Compound & Theory & Nearest-neighbor Co distance at the saddle point of the minimum-barrier hop [Å] & Transition-state height above the clean surface's topmost atom, for the lowest-barrier hop [Å] & Bader charge in the transition state (TS) of the easiest hop [e] & Absolute value of the Hirshfeld-projected spin moment on the adatom, easiest-hop TS [μ_B] \\
\hline
single Cu adatom on fcc Co(111) & RPBE & 2.37 & 1.95 & 0.01 & 0.06 \\